Simulation summary

- MgZnO$_{2}$(11$\bar{2}$0) surface [No. 166], slab thickness = 8.9 Å: PBEsol+D3(BJ) (remark: doubtful: it includes the strain energy of another functional's geometry) surface formation energy 2.4 J m-2
- Ni$_{2}$GeSi(010) surface [No. 26], slab thickness = 5.6 Å: DFT (r2SCAN) (remark: doubtful: it includes the strain energy of another functional's geometry) surface formation energy 2.1 J m-2
- α-NbPd$_{3}$(100) surface, slab thickness = 3.9 Å: DFT (PBEsol) surface formation energy 2.3 J m-2
- Ni$_{3}$Te$_{2}$(100) surface [No. 11], slab thickness = 12.2 Å: DFT (LDA) (remark: doubtful: it includes the strain energy of another functional's geometry) surface formation energy 0.5 J m-2